Computed values

* CaCdBi₄O₁₂ in Pm, #6: DFT-LDA (remark: doubtful: it includes the strain energy of another functional's geometry) energy relative to the composition-weighted average of CaBi₂O₆ and CdBi₂O₆ in their Pmn21 forms -1.609 meV per atom